Computed values

Compound	Space group	Functional	Volume [Å³ per atom]
CoTi3Hf3Sb2	P-62m	r2SCAN	19.0
Y4Ba2Se3S3	C2/m	r2SCAN	25.7
HgCd2PbSe4	I-42m	r2SCAN	31.6
SnZnTi2	I4/mmm	r2SCAN	17.0